According to r2SCAN+rVV10 on r2SCAN geometries, decohesion at a (111) layer of bismuth atoms substituting for copper in Cu (space group Fm-3m, cubic) (bismuth sheet concentration 6.03/nm², equivalent to 1 in every 3 primitive planar cells, neutral supercell, split at an interlayer distance of 2.06 Å) (remark: not checked against measurements; the guests by themselves already part the crystal) has a relaxed work of separation (both faces together) of 1.436 J/m².
According to r2SCAN+rVV10 on r2SCAN geometries, brittle cleavage parallel to the (111) crystallographic plane of Cu3Pt (space group Pm-3m, cubic) (L12, cleavage-plane spacing 2.13 Å, symmetric Cu/Pt mixed termination) (remark: not checked against measurements) has a relaxed work of separation (both faces together, in the 1×1 cell) of 3.85 J/m², a rigid work of separation (both faces together, unrelaxed) of 3.88 J/m² and a peak traction (in rigid separation, estimated at r2SCAN's peak opening) of 25.8 GPa.
At the optB88-vdW on rescaled r2SCAN+rVV10 geometries level, brittle cleavage parallel to the (0001) crystallographic plane of GaSe (space group P6_3/mmc, hexagonal) (β-GaS structure type, cut between atomic planes spaced 3.31 Å, symmetric Se termination) (remark: not checked against measurements) shows a relaxed work of separation (both faces together, in the 1×1 cell) of 0.276 J/m², a rigid work of separation (both faces together, unrelaxed) of 0.276 J/m² and a peak traction (in rigid separation, estimated at r2SCAN+rVV10's peak opening) of 1.03 GPa.
At the r2SCAN+rVV10 on r2SCAN geometries level, brittle cleavage parallel to the (111) crystallographic plane of PbTe (space group Fm-3m, cubic) (fracture surfaces ending in Te and Pb layers respectively, originally 1.89 Å apart) (remark: not checked against measurements; may depend on the slab's thickness) shows a relaxed work of separation (both faces together, in the 1×1 cell) of 1.715 J/m² and a rigid work of separation (both faces together, unrelaxed) of 2.37 J/m².
According to RPBE on rescaled r2SCAN geometries, brittle cleavage parallel to the (110) crystallographic plane of CuPd (space group Pm-3m, cubic) (cleaved between atomic layers 2.11 Å apart, each surface terminated by both Cu and Pd) (remark: not checked against measurements) has a relaxed work of separation (both faces together, in the 1×1 cell) of 2.36 J/m², a rigid work of separation (both faces together, unrelaxed) of 2.37 J/m² and a peak traction (in rigid separation, estimated at r2SCAN's peak opening) of 18.7 GPa.
At the HSE06 on r2SCAN geometries level, brittle cleavage parallel to the (10-10) crystallographic plane of InN (space group P6_3mc, hexagonal) (wurtzite-type, cleavage plane between layers spaced 2.05 Å apart, exposing indium and nitrogen on each face) (remark: not checked against measurements) shows a relaxed work of separation (both faces together, in the 1×1 cell) of 2.77 J/m².
According to DFT (PBEsol), brittle cleavage parallel to the (001) crystallographic plane of FePt (space group P4/mmm, tetragonal) (L1_0 structure, cleaved between layers 1.86 Å apart into Fe- and Pt-terminated surfaces) (remark: not checked against measurements) has a relaxed work of separation (both faces together, in the 1×1 cell) of 5.15 J/m², a rigid work of separation (both faces together, unrelaxed) of 5.25 J/m², a peak traction (in rigid separation) of 35.1 GPa, an opening at the peak traction of 0.6 Å and a rigid work of separation per broken bond of 0.59 eV.
According to DFT (r2SCAN), brittle cleavage parallel to the (100) crystallographic plane of CdTe (space group F-43m, cubic) (cleaved with a step, in-plane cell dimensions 6.55 × 6.55 Å) (remark: not checked against measurements; the clean faces are a reconstruction, which may need heat to form; may depend on the slab's thickness) has a relaxed work of separation (both faces together, for the lowest structure found in r2SCAN) of 0.707 J/m².
At the DFT (r2SCAN) level, brittle cleavage parallel to the (100) crystallographic plane of BN (space group F-43m, cubic) (fracture surfaces ending in B and N layers respectively, originally 0.90 Å apart) (remark: not checked against measurements; may depend on the slab's thickness) shows a relaxed work of separation (both faces together, in the 1×1 cell) of 18.19 J/m², a rigid work of separation (both faces together, unrelaxed) of 18.91 J/m² and a rigid work of separation per broken bond of 3.85 eV.
According to DFT (r2SCAN), brittle cleavage parallel to the (100) crystallographic plane of CaF2 (space group Fm-3m, cubic) (fluorite structure, stepped cleavage in a 3.84 Å × 7.69 Å in-plane supercell) (remark: not checked against measurements; may depend on the slab's thickness) has a relaxed work of separation (both faces together, for the lowest structure found in r2SCAN) of 1.907 J/m².
According to PBEsol on rescaled r2SCAN geometries, cleavage through a sheet of Pb on Rh sites in the (111) plane of Rh (space group Fm-3m) (4.0 Pb per nm² or 1 per 4 primitive cells of the plane, neutral cell, cut between atomic planes 2.19 Å apart) (remark: not checked against measurements; may be of another magnetic state) has a relaxed work of separation (both faces together) of 3.40 J/m².
At the r2SCAN+rVV10 on r2SCAN geometries level, cleavage through a sheet of Mg on Mo sites in the (100) plane of Mo (space group Im-3m) (2.52 Mg per nm² or 1 per 4 primitive cells of the plane, neutral cell, cut between atomic planes 1.58 Å apart) (remark: not checked against measurements; r2SCAN probably overstates the clean faces' magnetism) shows a relaxed work of separation (both faces together) of 6.51 J/m².
According to DFT (r2SCAN), brittle cleavage parallel to the (111) crystallographic plane of Cu3Au (space group Pm-3m, cubic) (L12, cleavage-plane spacing 2.16 Å, symmetric Cu/Au mixed termination) (remark: not checked against measurements) has a relaxed work of separation (both faces together, in the 1×1 cell) of 2.63 J/m², a rigid work of separation (both faces together, unrelaxed) of 2.67 J/m², a peak traction (in rigid separation) of 19.2 GPa, an opening at the peak traction of 0.49 Å and a rigid work of separation per broken bond of 0.34 eV.
According to DFT (r2SCAN), brittle cleavage parallel to the (10-10) crystallographic plane of HfB2 (space group P6/mmm, hexagonal) (isotypic with AlB2, step-containing separation plane, surface cell 4.69 Å × 4.69 Å, γ = 96°) (remark: not checked against measurements; r2SCAN probably overstates the clean faces' magnetism) has a relaxed work of separation (both faces together, for the lowest structure found in r2SCAN) of 7.56 J/m².
According to r2SCAN+rVV10 on r2SCAN geometries, brittle cleavage parallel to the (111) crystallographic plane of TaN (space group Fm-3m, cubic) (fracture surfaces ending in Ta and N layers respectively, originally 1.27 Å apart) (remark: not checked against measurements; in r2SCAN the structure is unstable, or nearly so, even before it's strained; may depend on the slab's thickness; the slab may have begun to change phase, so it may depend on the thickness; the clean faces are a reconstruction, which may need heat to form; the slab has begun to turn into another phase) has a relaxed work of separation (both faces together, in the 1×1 cell) of 3.54 J/m².
According to DFT (r2SCAN), brittle cleavage parallel to the (10-10) crystallographic plane of Re (space group P6_3/mmc, hexagonal) (bulk interplanar distance at the cut d = 1.59 Å) (remark: not checked against measurements; in r2SCAN the structure is unstable, or nearly so, even before it's strained) has a relaxed work of separation (both faces together, in the 1×1 cell) of 6.25 J/m², a rigid work of separation (both faces together, unrelaxed) of 6.52 J/m², a peak traction (in rigid separation) of 42.0 GPa, an opening at the peak traction of 0.45 Å and a rigid work of separation per broken bond of 0.83 eV.